DFT results

Q: What does M08-SO give for AlRbCs2Cl6 in Fm-3m?
A: The theoretical band gap is 8.1 eV.